DFT results

Formula; Space group; System; Theory; Calculated electronic band gap [eV]
Cd8Te7Se; F-43m; start: r²SCAN; GW (G0W0 from r²SCAN); 1.60
Sc7Ru2Te2; Imm2; -; DFT-HSE06; 0.00
Sn2O3; R-3; -; QSGW; 4.94
Sc7Hg2Te2; Imm2; -; DFT-r2SCAN; 0.00
Sr7W4O19; C2/m; -; DFT-HSE06; 4.21
Mg2CdSe3; Cmc21; -; DFT-HSE06; 2.98
CuCd2AlTe4; I-42m; -; DD-r²SCANH with spin-orbit coupling; 1.75
Sc3RhO6; R-3; -; r²SCAN+rVV10; 2.27